crystal  symmetry  system  method  remark  result
amorphous 1:4:1 indium-gallium-zinc oxide  -  Zn atom (bonded to 4 O; 3.60 Å from the defect) at an O vacancy holding one H (charge -1; as H on metal; the missing O was bonded to 1 In, 1 Ga and 1 Zn; nearest metals Ga at 1.5 Å, In at 1.8 Å, Zn at 2.3 Å, In at 3.4 Å and Ga at 3.6 Å)  HSE06 on r2SCAN geometries  such values missed their lab check; a learned potential made the glass; metals trap two of the electrons, and in HSE06 such forms are almost never as stable as charge +1  ⁶⁷Zn quadrupole coupling C_Q (eQV_zz/h) -27.5 MHz
aqueous Hf–N bond scission via acid hydrolysis with H₃O⁺ in a Hf(OH)₃-NHHf(OH)₃ cluster representing the oxidized surface of hafnium nitride  -  with 3 extra water molecules treated explicitly, 1 mol L⁻¹ etchant, via hydrolysis  ωB97M-V/SMD//B3LYP-D4  this method missed its lab check; the vibrations don't confirm a saddle; includes the metal's uptake of water; the metal may hold too few waters; forms with a further bridge, which can be much lower, were left out  ΔG‡ (Hf–N cleavage, 25 °C, vs. separated reactants) -142.5 kJ/mol
As-doped wurtzite AlN (8.33% anion substitution)  -  no applied stress, Al₄₈N₄₄As₄ supercell, polarization reversed uniformly by way of the layered hexagonal phase  r2SCAN+rVV10  -  mean anion displacement relative to the cations 1.196 Å; path-averaged effective charge of an anion -2.91 e
the reaction W(C6H6)* → W(cyclo[CCHCHCHCHCH])* + H* on W(110)  -  -  optB88-vdW//rev-vdW-DF2  the same calculation in rev-vdW-DF2 missed its lab check; an adsorbate's ring lies on the surface, and has nearly left its metal  E_TS − E_IS, with the adsorbed reactant as initial state 0.89 eV
anatase titania  -  vanadium-on-Ti substitution, total spin moment of 0 μB in the +1 charge state and 1 μB in the 0 charge state  r2SCAN meta-GGA  this method missed its lab check  E(0/+) - E_VBM 1.84 eV; E_CBM - E(0/+) 0.68 eV
monoclinic gallia  -  Ca–In defect pair (CaGa–InGa), defect charge 0, S = 1/2, Ga positions (6 × O, d_avg = 2.00 Å) and (6 × O, d_avg = 2.00 Å), ~C1 point symmetry  HSE06 hybrid DFT  -  total calcium spin population 0.00 electrons; total gallium spin population -0.01 electrons; total indium spin population 0.00 electrons; total oxygen spin population 1.02 electrons
(2×1)-reconstructed Si(100) surface with one H per dimer atom, to which 5.1 HF per nm² are then added  -  recoil ejection of SiF3 from the surface, one run with SiF₃ recoiling as a unit at an initial 5.412 eV along the outward normal, bound to the surface by 1 Si–Si bond, its Si starting 1.48 Å below the uppermost atom, 1.18 nm² supercell at 0 K  r2SCAN molecular dynamics  -  normal kinetic energy of SiF₃ at 14.8 fs 4.86 eV; normal kinetic energy of SiF₃ at 31.3 fs 3.85 eV; normal kinetic energy of SiF₃ at 49.3 fs 2.81 eV; normal kinetic energy of SiF₃ at 71.8 fs 1.75 eV; normal kinetic energy of SiF₃ at 100.3 fs 0.81 eV; normal kinetic energy of SiF₃ at 164.8 fs 0.07 eV
hexagonal wurtzite-phase CdSe, space group P6₃mc (No. 186), with I on 6.25% of the Se sites (1.1×10^21 cm^-3)  -  neutral dopants in a periodic supercell, lattice constants fixed at the undoped r2SCAN+rVV10 values, without SOC  HSE06 on r2SCAN geometries  not checked against measurements  electron–dopant coupling strength (RMS matrix element × cell volume, Δk = 0.45 Å⁻¹, 0.98 eV from the CB edge) 16 eV Å³
reaction Ir(MeCp)(chd)* → Ir(cyclo[CH2CHCHCHCHCH])(MeCp)* + H* on Ir(111) precovered with 5.6 CO per nm²  -  1.61 nm² cell, chd: 1,3-cyclohexadiene  harmonic transition-state theory on optB88-vdW//rev-vdW-DF2  the same calculation in rev-vdW-DF2 missed its lab check on clean surfaces' barriers; includes a transfer of charge that depends on the cell, and is probably overstated; may be too fast, as any rise to the separated fragments isn't counted  base-10 logarithm of the forward reaction rate constant in s⁻¹ at 200 °C 11.6; base-10 logarithm of the forward reaction rate constant in s⁻¹ at 300 °C 11.7; base-10 logarithm of the forward reaction rate constant in s⁻¹ at 400 °C 11.8
HfZrO4  Pc  Ti on Hf's site next to interstitial H, polar orthorhombic phase, Hf and Zr in alternate (001) planes, charge 0, spin 1/2, about C1 symmetry, nucleus: Hf with 7 O at 2.02 to 2.26 Å, 3.99 Å from the atom with the most spin  PBEsol on HSE06 geometries  -  net spin within the atom's Voronoi cell 0.002 electrons
solid C9H19BN2 (SMILES [BH3-]c1n(C(C)C)cc[n+]1C(C)C)  -  molecular crystal, space group P21/c, 4 formula units per primitive cell  rev-vdW-DF2  this method missed its lab check on differences between like compounds; this functional's sublimation energies depend on the pseudopotentials  energy of sublimation in the static-lattice approximation 115.8 kJ/mol; heat of sublimation at 298 K 109.4 kJ/mol; energy required to separate the crystal into isolated molecules frozen at their crystal geometry 118.6 kJ/mol; molecular relaxation energy (gas-phase minimum minus isolated molecule at its crystal geometry) -2.9 kJ/mol
amorphous gallium-zinc oxide (5:1 Ga:Zn)  -  O atom (bonded to 3 Ga; 2.35 Å from the defect) at interstitial H (charge -1; as H on metal; nearest metals Ga at 1.6 Å, Ga at 2.3 Å, Ga at 2.6 Å, Ga at 3.0 Å and Ga at 3.2 Å)  r2SCAN meta-GGA  not checked against measurements; a learned potential made the glass; usually not the lowest form at this charge; without the cell's charged background, about 0.2 eV higher per unit of positive charge; with the core hole its sign may differ  O 1s binding energy shift without final-state effects, relative to the O average in the defect-free film -0.02 eV; initial-state ΔBE(O 1s) vs. the same atom without the defect -0.19 eV
N₂* → 2 N* on NH-precovered Rh(211) (9.4 NH/nm²)  -  surface cell area 1.07 nm²  harmonic transition-state theory on r2SCAN+rVV10//rev-vdW-DF2  the same calculation in rev-vdW-DF2 missed its lab check on clean surfaces' barriers; the barrier may be too high, as the path starts above the reactants' lowest state; the layer rearranges into a higher form than its reference, and a lower one may exist; the slab's lower magnetic state isn't used  base-10 logarithm of the forward reaction rate constant in s⁻¹ at 200 °C -17.8; base-10 logarithm of the forward reaction rate constant in s⁻¹ at 300 °C -12.7; base-10 logarithm of the forward reaction rate constant in s⁻¹ at 400 °C -9.2; log₁₀ of the reaction probability per gas-surface collision at 300 °C, without blocking by the layer -25.2
am-In₂O₃  -  O atom (bonded to 4 In; 3.99 Å from the defect) at interstitial H (charge -1; as a hydroxyl; nearest metals In at 2.6 Å, In at 2.7 Å, In at 2.9 Å, In at 3.2 Å and In at 3.2 Å)  HSE06 on r2SCAN geometries  such values missed their lab check; a learned potential made the glass; metals trap two of the electrons, and in HSE06 such forms are almost never as stable as charge +1; includes a lasting rearrangement of the glass  electric quadrupole coupling constant C_Q of the O-17 nucleus 3.44 MHz
zinc-blende silicon carbide  -  B–P defect pair (BC–PSi), 3C polytype, charge +1, spin 1/2, about Cs symmetry, nucleus: Si with 3 C at 1.87 to 1.90 Å and 1 B at 2.01 Å, 2.01 Å from the atom with the most spin, mean of 2 alike  PBEsol on HSE06 geometries  probably depends on the cell's size; the isotropic part lacks core polarization  ²⁹Si isotropic hyperfine coupling constant -8.38 MHz; A_dip(²⁹Si) (A∥ = A_iso + 2A_dip) -9.43 MHz
monoclinic hafnium dioxide  No. 14  W–vacancy defect pair (WHf–VHf), charge -3, spin 1/2, about C1 symmetry, nucleus: Hf with 7 O at 1.92 to 2.32 Å, 3.98 Å from the atom with the most spin  DD-PBE0 on HSE06 geometries  -  net spin within the atom's Voronoi cell 0.002 electrons